Computed values

MgIrPdZn (space group F-43m) by DFT-r2SCAN => interband imaginary permittivity ε″ at 0.5 eV 23, interband imaginary permittivity ε″ at 0.75 eV 31, interband imaginary permittivity ε″ at 1 eV 31, interband imaginary permittivity ε″ at 1.25 eV 28, interband imaginary permittivity ε″ at 1.5 eV 22, interband imaginary permittivity ε″ at 2 eV 17
C7H4Cu2N6 (space group P212121, orthorhombic) by r2SCAN+rVV10 shifted to the HSE06 gap => energy at which direct absorption first reaches 1 per micrometre 3.03 eV, calculated onset energy in excess of the band gap Eg 0.00 eV, energy at which direct absorption first reaches 10 per micrometre 3.43 eV, absorption coefficient at 589 nm from direct transitions 0.00 per μm, maximum theoretical PV efficiency for a 0.5-micrometer-thick absorber (direct absorption only) 3.8 %
Ac2Zr2O7 (space group Fd-3m) by DFT-r2SCAN => average volume per atom 15 Å³/atom
ScV6Ge6 (space group P6/mmm, hexagonal) by DFT-r2SCAN => average volume per atom 15 Å³/atom